[hybrid DFT (HSE06)] α-Al2O3, Ga–vacancy complex (GaAl–VO), μ_tot(q = 0) = 0 μB, μ_tot(q = -1) = 1 μB (remark: such values missed their lab check): ΔE_rel at q = 0, initial geometry q = -1 = 1.61 eV, Huang-Rhys parameter for charge state 0, from the relaxed geometry of charge state -1 = 36, energy of the effective phonon mode at charge 0, 1D configuration coordinate for the 0/-1 transition = 37 meV, ΔE_rel at q = -1, initial geometry q = 0 = 1.46 eV, Huang-Rhys parameter for charge state -1, from the relaxed geometry of charge state 0 = 33, energy of the effective phonon mode at charge -1, 1D configuration coordinate for the 0/-1 transition = 36 meV
[DFT (r2SCAN)] beta-Si3N4 (P63/m), C–vacancy complex (CSi–VN), 3-fold Si-coordinated N site, mean distance 1.74 Å, total magnetic moment 0 μB for q = -1 and 1 μB for q = -2, metastable configuration for q = -2 (remark: such values missed their lab check): ΔE_rel at q = -1, initial geometry q = -2 = 0.94 eV, Huang-Rhys parameter for charge state -1, from the relaxed geometry of charge state -2 = 20, energy of the effective phonon mode at charge -1, 1D configuration coordinate for the -1/-2 transition = 41 meV, ΔE_rel at q = -2, initial geometry q = -1 = 0.77 eV, Huang-Rhys parameter for charge state -2, from the relaxed geometry of charge state -1 = 17, energy of the effective phonon mode at charge -2, 1D configuration coordinate for the -1/-2 transition = 37 meV
[DD-r²SCAN] HfZrO4 (Pc), W–H complex (W_Hf–H_i), spin magnetic moments of 1 and 2 μB in charge states +2 and +1, respectively, metastable in charge state +1 (remark: the pair isn't bound at some charges; such values missed their lab check): ΔE_rel at q = +2, initial geometry q = +1 = 0.97 eV, Huang-Rhys parameter for charge state +2, from the relaxed geometry of charge state +1 = 18, energy of the effective phonon mode at charge +2, 1D configuration coordinate for the +2/+1 transition = 48 meV, ΔE_rel at q = +1, initial geometry q = +2 = 0.98 eV, Huang-Rhys parameter for charge state +1, from the relaxed geometry of charge state +2 = 18, energy of the effective phonon mode at charge +1, 1D configuration coordinate for the +2/+1 transition = 47 meV
[DFT (r2SCAN)] 4H-SiC (P63mc), Cl on C's site next to a vacancy of Si, on the hexagonal site of C and the quasi-cubic site of Si, net spin 2 μB at charge +1 and 1 μB at charge 0 (remark: the spin is unsure; such values missed their lab check): ΔE_rel at q = +1, initial geometry q = 0 = 0.28 eV, Huang-Rhys parameter for charge state +1, from the relaxed geometry of charge state 0 = 4.5, energy of the effective phonon mode at charge +1, 1D configuration coordinate for the +1/0 transition = 51 meV, ΔE_rel at q = 0, initial geometry q = +1 = 0.27 eV, Huang-Rhys parameter for charge state 0, from the relaxed geometry of charge state +1 = 4.1, energy of the effective phonon mode at charge 0, 1D configuration coordinate for the +1/0 transition = 55 meV